We ran LAK on a vacancy on an O site in a stack of (010)-oriented monoclinic HfO₂ between W(110) electrodes, enriched by 5.6 O atoms per square nanometre (monoclinic HfO₂ region, 7.3 Å away from the last atomic plane of the electrode at interface 2, bonded to 3×Hf, 9.4×10¹³ cm⁻²) (remark: one site in one model; another charge is nearly as low) and found that its defect charge state q at the Fermi level of the electrode is 1 e and its electrons donated by the defect to the electrode (Bader) is 0.42.

When interstitial O in a stack of monoclinic HfO2(010) between Mo(110) electrodes with 5.6 more O per nm² (in m-HfO₂, 6.4 Å from the electrode surface plane at interface 1, areal density 9.4×10¹³ cm⁻²) is calculated with LAK (remark: one site in one model; the defect moves or rebonds away from this site), the defect charge state q at the Fermi level of the electrode is -2 e, the electrons donated by the defect to the electrode (Bader) is -0.83 and the Bader charge of the O atom is -1.36 e.

We ran DFT (r2SCAN) on Ti_Hf in the TiN(001)/m-HfO₂(010)/TiN(001) stack with 3.7 excess O per nm² (monoclinic HfO₂ region, 10.6 Å away from the last atomic plane of the electrode at interface 2, bonded to 7×O, 9.4×10¹³ cm⁻²) (remark: one site in one model) and found that its defect charge state q at the Fermi level of the electrode is 0.00 e, its electrons donated by the defect to the electrode (Bader) is -0.01, its Bader charge of the Ti atom is 2.35 e and its d(Ti–O), shortest bond of the Ti atom is 1.87 Å.

When oxygen vacancy defect in a monoclinic-phase ZrO₂(010) capacitor with top and bottom TiN(001) electrodes and 5.5 more oxygen atoms per nm² (monoclinic ZrO₂ region, 9.3 Å away from the last atomic plane of the electrode at interface 1, bonded to 3×Zr, 9.2×10¹³ cm⁻²) is calculated with hybrid DFT (HSE06) (remark: one site in one model; another charge is nearly as low), the defect charge state q at the Fermi level of the electrode is 1 e, the electrons donated by the defect to the electrode (Bader) is 0.39 and the shortest Zr···Zr distance across the vacancy site is 3.47 Å.

We ran LAK on Cl on O's site in a stack of orthorhombic Hf0.5Zr0.5O2 between TiN(111) electrodes with 5.6 more O per nm² (7.3 Å from the electrode's outer plane at interface 1, in the orthorhombic Hf0.5Zr0.5O2, at a site bonded to 2 Hf + 1 Zr, 6.3×10¹³ per cm²) (remark: one site in one model; the oxide holds a little charge at the Fermi level) and found that its defect charge state q at the Fermi level of the electrode is -1 e.

We ran hybrid DFT (HSE06) on an O vacancy in a stack of amorphous HfO2 and amorphous SiO2 between TiN(001) electrodes with 1.7 more O per nm² (6.5 Å from the electrode's outer plane at interface 2 (with the amorphous SiO2), in the amorphous SiO2, at a site bonded to 2 Si, 8.6×10¹³ per cm²) (remark: one site in one model) and found that its defect charge state q at the Fermi level of the electrode is 0.00 e, its electrons donated by the defect to the electrode (Bader) is -0.01 and its shortest Si···Si distance across the vacancy site is 2.42 Å.

When a V_O in a stack of (001) m-HfO₂ between (001) Ti₃AlC electrodes (monoclinic HfO₂ region, 6.9 Å away from the last atomic plane of the electrode at interface 1, bonded to 4×Hf, 7.5×10¹³ cm⁻²) is calculated with LAK (remark: one site in one model), the defect charge state q at the Fermi level of the electrode is 0.00 e and the electrons donated by the defect to the electrode (Bader) is 0.00.

We ran hybrid DFT (HSE06) on oxygen vacancy in Ru(0001)/a-Al₂O₃/Ru(0001) stack (3-fold Al-coordinated site in a-Al₂O₃, 5.5 Å from the electrode's outermost plane at interface 2, 10.5×10¹³ cm⁻²) (remark: one site in one model; the charge is unsure; run without spin) and found that its defect charge state q at the Fermi level of the electrode is 2 e.

We ran LAK on La-for-Al substitution in the TiN(001)/a-Al₂O₃/TiN(001) stack (4-fold O-coordinated site in a-Al₂O₃, 8.5 Å from the electrode's outermost plane at interface 1, 8.6×10¹³ cm⁻²) (remark: one site in one model; includes another atom's leaving its site) and found that its defect charge state q at the Fermi level of the electrode is 0.00 e, its electrons donated by the defect to the electrode (Bader) is -0.02 and its Bader charge of the La atom is 2.19 e.

We ran LAK on an O vacancy in a TaN(001)/amorphous Al₂O₃/TaN(001) stack (3-fold Al-coordinated site in a-Al₂O₃, 5.2 Å from the electrode's outermost plane at interface 1, 8.0×10¹³ cm⁻²) (remark: one site in one model) and found that its defect charge state q at the Fermi level of the electrode is 0.00 e and its electrons donated by the defect to the electrode (Bader) is 0.04.

We ran LAK on the O vacancy in W(110)/a-SiO₂/W(110) with Δn_O = +1.8 nm⁻² (2-fold Si-coordinated site in a-SiO₂, 5.7 Å from the electrode's outermost plane at interface 1, 8.8×10¹³ cm⁻²) (remark: one site in one model) and found that its defect charge state q at the Fermi level of the electrode is 0.00 e and its electrons donated by the defect to the electrode (Bader) is 0.02.

We ran DFT (r2SCAN) on Cl_O in the Ru(0001)/a-SiO₂/Ru(0001) stack with 1.1 excess O per nm² (2-fold Si-coordinated site in a-SiO₂, 9.8 Å from the electrode's outermost plane at interface 2, 10.5×10¹³ cm⁻²) (remark: one site in one model; the defect moves or rebonds away from this site; another charge is nearly as low) and found that its defect charge state q at the Fermi level of the electrode is 0.00 e, its electrons donated by the defect to the electrode (Bader) is -0.01, its Bader charge of the Cl atom is -0.77 e and its d(Cl–Si), shortest bond of the Cl atom is 2 Å.